compound; space group; functional; result
LaBiO3; No. 148; r²SCAN; "average on-site force constant of La 187 N/m; average on-site force constant of Bi 211 N/m; average on-site force constant of O 118 N/m"
Y2OS2; No. 14; r²SCAN; "average on-site force constant of Y 168 N/m; average on-site force constant of O 165 N/m; average on-site force constant of S 110 N/m"
Mg2MnIn3S8; No. 12; r²SCAN; "average on-site force constant of Mg 95 N/m; average on-site force constant of Mn 127 N/m; average on-site force constant of In 127 N/m; average on-site force constant of S 118 N/m"
arsenic dioxide; No. 2; r²SCAN+rVV10; "average on-site force constant of As 500 N/m; average on-site force constant of O 270 N/m"
Cs2NaYSb2; No. 72; r²SCAN+rVV10; "average on-site force constant of Cs 20 N/m; average on-site force constant of Na 28 N/m; average on-site force constant of Y 115 N/m; average on-site force constant of Sb 70 N/m"
YInTeSe; No. 160; r²SCAN+rVV10; "average on-site force constant of Y 104 N/m; average on-site force constant of In 24 N/m; average on-site force constant of Te 75 N/m; average on-site force constant of Se 78 N/m"
Ag2HfS3; No. 64; r²SCAN; "average on-site force constant of Ag 45 N/m; average on-site force constant of Hf 147 N/m; average on-site force constant of S 119 N/m"
YIn3S6; No. 11; r²SCAN; "average on-site force constant of Y 114 N/m; average on-site force constant of In 116 N/m; average on-site force constant of S 112 N/m"